We ran LAK on r2SCAN geometries on an O atom (bonded to 1 In and 2 Ga; 3.37 Å from the defect) at interstitial H (charge +1; as a hydroxyl; nearest metals Ga at 2.3 Å, Zn at 2.5 Å, Zn at 2.5 Å, In at 2.6 Å and Zn at 2.7 Å) in InGaZnO$_4$ (amorphous) (remark: such values missed their lab check; a learned potential made the glass) and found that its nuclear quadrupole coupling constant C_Q of ¹⁷O is 5.00 MHz.